When sinoite (N<sub>2</sub>OSi<sub>2</sub>) is calculated with LDA, the compression modulus is 128 GPa. When MnO<sub>3</sub>Si (space group P2<sub>1</sub>/c) is calculated with MS2, Reuss's bound, as under hydrostatic pressure, the compression modulus is 82 GPa. In experiments on it, the bulk modulus is 102 GPa (clinopyroxene P21/c).